When Sc4CSb2 (I4/mmm) is calculated with r2SCAN+D3(BJ)-ATM, the density of states within about 0.4 eV of the Fermi level is 0.728 states/eV per atom.